DFT results

HSE run on ZrPdTe4 (space group P-3m1), Mo substituting for Zr, 1 in 4 finished: cell spin magnetic moment = 2.861 μ_B, highest spin magnetic moment among all atomic sites = 2.390 μ_B
r²SCAN run on pyrite-type PbO2, substitutional iridium impurity at the lead site, 1 of 8 replaced (remark: doubtful: the moment doesn't fit the electron count, so bands are partly filled on this k-mesh) finished: cell spin magnetic moment = 1.469 μ_B, highest spin magnetic moment among all atomic sites = 0.773 μ_B
HSE run on Ba2ZrS2Te2 (space group I4/mmm) finished: average volume per atom = 31.6 Å³/atom
LDA run on Ni3P (space group Cmcm, no. 63), (001)-oriented surface, 16.4 Å thick finished: near-Fermi-level density of states (DOS, window half-width ≈ 0.2 eV) = 0.560 states/eV per atom